OH-terminated amorphous SiO2 (4.1 OH nm⁻²), reaction O-[C3H9Si]* + Ru(acac)3 → O-Ru(acac)2* + [C3H9Si]acac (Ru(acac)3 = tris(acetylacetonato)ruthenium) at a full inhibitor layer of (dimethylamino)trimethylsilane (bound by SiMe3(NMe2) + H* → SiC3H9* + C2H7N; 2.8 per nm²), less one molecule per cell,, lateral cell area 1.45 nm², under 10 Pa of gas | transition-state theory on rev-vdW-DF2//r²SCAN+rVV10 (remark: not checked against measurements; a higher saddle may lie on the way; crowded by its periodic images; one patch of a glass that a learned potential made; the slab has a lower form; with estimated vibrations) | log10 of the first-order rate constant for reaction of the adsorbed species, in s⁻¹, at 250 °C -24.7